{"compound": "Ga4Sb3Bi", "space_group": "No. 25", "method": "PET-MAD-S 1.6 (machine-learned potential)", "volume [Å³ per atom]": 29.7}